Simulation summary

With r²SCAN, we obtain for the (11-20) surface plane of trigonal SnPb<sub>2</sub>Se<sub>3</sub> (#164) (8.6 Å slab) an avg. NN distance r<sub>NN</sub> of 2.808 Å, a vertical distance between the film's topmost and bottommost nuclei of 6.624 Å and a smallest interatomic separation of 2.743 Å.